crystal & symmetry & system & theory & remark & result \\
\hline
SrLaTa$_{2}$O$_{3}$N$_{3}$ & P1 & - & HSE06 + spin-orbit coupling & - & σ/τ in the direction of maximum conductivity at zero doping and T = 900 K 5.4e-05 ×10¹⁸ per Ω m s; undoped σ/τ along the second-best conducting axis at 900 K 2.7e-05 ×10¹⁸ per Ω m s; lowest principal conductivity over scattering time at 900 K without doping 2.2e-05 ×10¹⁸ per Ω m s \\
CuYSrTe3 & Cmcm, No. 63 & - & r²SCAN + spin-orbit coupling & The undoped crystal's own electrons and holes change the coefficient by 10 μV/K or more up to 10¹⁹ per cm³ at 900 K, and the second set's often at heavier doping and lower temperature too. Those values hang on the gap, and on giving electrons and holes the same relaxation time. r2SCAN usually makes a gap too narrow. HSE06 gives these bands a gap of 0.97 eV & intrinsic Seebeck coefficient at room temperature 114 uV/K \\
Zr2Co3Zn & R-3m & - & r²SCAN + spin-orbit coupling & - & anisotropy constant K -1.89 MJ/m³; E$_{MAE}$ -0.35 meV per magnetic atom \\
TiV$_{6}$Sn$_{6}$ & P6/mmm & - & r²SCAN & - & V quadrupolar coupling magnitude 7.55 MHz; highest pure quadrupole resonance frequency of vanadium 1.54 MHz \\
Rb$_{2}$Pt$_{2}$Cd & R$\bar{3}$m & - & r²SCAN+rVV10 & - & main component V$_{zz}$ of the EFG tensor at Pt 18.8 ×10²¹ V/m²; Pt-site field-gradient asymmetry parameter 0.00 \\
Sr4MnSn3O12 & Im-3m & - & r²SCAN + spin-orbit coupling & - & Mn orbital magnetic moment (spin quantization axis along [011]) -0.018 μ_B; orbital moment μ$_{L}$ of Mn for spins parallel to the a axis -0.018 μ_B \\
CuPSe & Pnma & - & r²SCAN + spin-orbit coupling & The undoped crystal's own electrons and holes change the coefficient by 10 μV/K or more up to 10²¹ per cm³ at 300 K, up to 10²¹ at 600 K and up to 10²¹ at 900 K, and the second set's often at heavier doping and lower temperature too. Those values, of which some even have their sign reversed, hang on the overlap, and on giving electrons and holes the same relaxation time. r2SCAN can close a real gap & intrinsic Seebeck coefficient along the a axis at room temperature 4 uV/K \\
CaHgUBr$_{6}$ & P$\bar{3}$1c & - & r²SCAN+rVV10 & - & calculated energy gap including spin-orbit interaction 0.48 eV \\
Bi3W2SbO12 & P1 & - & r²SCAN + spin-orbit coupling & - & thermoelectric power of the undoped crystal along its lowest-resistivity direction at 900 K -1098 uV/K; intrinsic thermopower along the second most conductive direction at 900 K -662 uV/K; 900 K undoped thermopower along the axis of third-highest σ 177 uV/K \\
Cu2NpIrO8 & Cmmm & 193Ir Mössbauer spectrum & r²SCAN & - & quadrupole splitting ΔE$_{Q}$ of Ir 1.23 mm/s; main component V$_{zz}$ of the EFG tensor at Ir 7.42 ×10²¹ V/m²; Ir-site field-gradient asymmetry parameter 0.68 \\
Cs$_{2}$OsBr$_{2}$Cl$_{4}$ & I4/mmm & - & r²SCAN+rVV10 & - & avg. Bader vol. (Cs) 35.3 Å3; avg. Bader vol. (Os) 14.3 Å3; avg. Bader vol. (Br) 34.4 Å3; avg. Bader vol. (Cl) 29.6 Å3 \\
GdSeF & P4/nmm & - & r²SCAN + spin-orbit coupling & - & orbital contribution to the Gd magnetic moment with spins oriented along [0 0.35 1] 0.018 μ_B; orbital moment μ$_{L}$ of Gd for spins parallel to the a axis 0.017 μ_B \\